Crystal	Case	Method	Remark	Result
reaction Pt(CH3)2(cod)* + O* → Pt(cyclo[CH2CH2CHCHCH2CHCHCH])(CH3)2* + OH* on Pt(111)	cod: 1,5-cyclooctadiene	harmonic transition-state theory on rev-vdW-DF2	this method missed its lab check on barriers; an adsorbate's ring lies on the surface, and has nearly left its metal	log10 of the site-normalized backward rate constant in s⁻¹ at unit coverages, 300 °C 1.0
reaction Hf(MeCp)2N* + H* → Hf(MeCp)N* + MeCpH* on Hf/N-terminated HfN(100)	MeCpH: 1-methylcyclopentadiene	harmonic transition-state theory on r2SCAN+rVV10//rev-vdW-DF2	the same calculation in rev-vdW-DF2 missed its lab check on barriers; the saddle is only one stage's, and another may be higher; the barrier may be far too high, as the path may not begin at the reactant's lowest pose; DFT didn't follow the whole path	log10 of the site-normalized backward rate constant in s⁻¹ at unit coverages, 300 °C 2.6
reaction Cu(dmap)2* → Cu(CH3N(CH2)CH2CH(CH3)O)(dmap)* + H* on Al/Cu-terminated θ-CuAl2(101)	dmap: 1-dimethylamino-2-propoxide	harmonic transition-state theory on rev-vdW-DF2	this method missed its lab check on barriers; the surface itself rearranges; it probably has a faster way to split	log10 of the site-normalized backward rate constant in s⁻¹ at unit coverages, 300 °C -1.7
reaction C6H6* → cyclo[CCHCHCHCHCH]* + H* on Si-terminated tetragonal WSi2(112) precovered with 14.5 Si per nm²	simulation cell of 1.24 nm² in the surface plane	harmonic transition-state theory on optB88-vdW//rev-vdW-DF2	the same calculation in rev-vdW-DF2 missed its lab check on clean surfaces' barriers; the surface itself rearranges; the layer rearranges into a lower form than its reference; the search may have missed a lower arrangement of the layer	log10 of the site-normalized backward rate constant in s⁻¹ at unit coverages, 300 °C -3.4
the reaction Ir(EtCp)(cod)* → Ir(cyclo[C(CHCH3)CHCHCHCH])(cod)* + H* on Al/Ir-terminated IrAl(110)	cod: 1,5-cyclooctadiene	harmonic transition-state theory on r2SCAN+rVV10//rev-vdW-DF2	the same calculation in rev-vdW-DF2 missed its lab check on barriers; an adsorbate's ring lies on the surface, and has nearly left its metal	log10 of the site-normalized backward rate constant in s⁻¹ at unit coverages, 300 °C -7.6
the reaction C2H2* → CHC* + H* on Al/Rh-terminated RhAl(110) precovered with 15.8 Al per nm²	1.01 nm² cell	harmonic transition-state theory on optB88-vdW//rev-vdW-DF2	the same calculation in rev-vdW-DF2 missed its lab check on clean surfaces' barriers; the surface itself rearranges; an adsorbed state may be short-lived	log10 of the site-normalized backward rate constant in s⁻¹ at unit coverages, 300 °C 3.4
the reaction SiF3I* → SiF2I* + F* on Co/Si-terminated CoSi2(110)	-	harmonic transition-state theory on RPBE//rev-vdW-DF2	the path may rise further; only an estimate, as no saddle converged	log10 of the site-normalized backward rate constant in s⁻¹ at unit coverages, 300 °C 2.7; log10 of the reaction probability per gas-surface collision at 300 °C -9.7
CH$_{3}$CH$_{2}$OH* → CH$_{2}$CH$_{2}$OH* + H* on Ir(111) precovered with 7.8 Cl/nm²	simulation cell of 1.03 nm² in the surface plane	harmonic transition-state theory on RPBE//rev-vdW-DF2	the layer rearranges into a higher form than its reference, and a lower one may exist; the barrier may be too high, as the path starts above the reactants' lowest state; the search may have missed a lower arrangement of the layer	log10 of the site-normalized backward rate constant in s⁻¹ at unit coverages, 300 °C 9.5
reaction HCOOH* → HCO* + OH* on Ru(0001) precovered with 3.1 Me-amd per nm²	1.59 nm² cell, Me-amd: N,N'-dimethylacetamidinate	harmonic transition-state theory on RPBE//rev-vdW-DF2	an adsorbed state may be short-lived	log10 of the site-normalized backward rate constant in s⁻¹ at unit coverages, 300 °C 4.7
the reaction Si2H6* → SiH3SiH2* + H* on Co/Si-terminated CoSi(100) precovered with 3.4 CO per nm²	1.17 nm² cell	harmonic transition-state theory on r2SCAN+rVV10//rev-vdW-DF2	the same calculation in rev-vdW-DF2 missed its lab check on clean surfaces' barriers; no saddle was found on the path; the slab's lower magnetic state isn't used	log10 of the site-normalized backward rate constant in s⁻¹ at unit coverages, 300 °C 7.7; log10(reaction probability per collision from the gas) at 300 °C, site blocking by the layer ignored 0.0
the reaction ZrCp2Cl2* → ZrCpCl2* + (Cp)* on Si-terminated ZrSi2(021) (axes c < a < b)	-	harmonic transition-state theory on RPBE//rev-vdW-DF2	the barrier may be far too high, as the path may not begin at the reactant's lowest pose; the saddle is mainly another motion than the bond's breaking	log10 of the site-normalized backward rate constant in s⁻¹ at unit coverages, 300 °C -1.9; log10 of the reaction probability per gas-surface collision at 300 °C -20.3
reaction Ti(CH3)2Cp2* → Ti(CH3)2(Cp)* + (Cp)* on N/Ti-terminated TiN(100)	-	harmonic transition-state theory on RPBE//rev-vdW-DF2	DFT didn't follow the whole path	log10 of the site-normalized backward rate constant in s⁻¹ at unit coverages, 300 °C -1.3; log10 of the reaction probability per gas-surface collision at 300 °C -20.5